First-principles data

At the PBEsol on HSE06 geometries level, Co at an interstitial site in corundum (Al₂O₃) (charge +1, spin 1, about S6 symmetry, nucleus: Al with 6 O at 1.83 to 2.03 Å, 2.81 Å from the atom with the most spin, mean of 6 alike) (remark: the isotropic part lacks core polarization) shows an isotropic hyperfine parameter a for ²⁷Al of -0.88 MHz and a ²⁷Al anisotropic hyperfine constant b (A∥ = a + 2b) of 0.81 MHz.
According to PBEsol on HSE06 geometries, a pair made of S on the N site and a vacancy on the Al sublattice in 2H-AlN (charge 0, spin 1, about Cs symmetry, nucleus: Al with 4 N at 1.87 to 1.89 Å, 1.88 Å from the atom with the most spin, mean of 2 alike) (remark: the isotropic part lacks core polarization) has an isotropic hyperfine parameter a for ²⁷Al of -11.8 MHz and a ²⁷Al anisotropic hyperfine constant b (A∥ = a + 2b) of 0.51 MHz.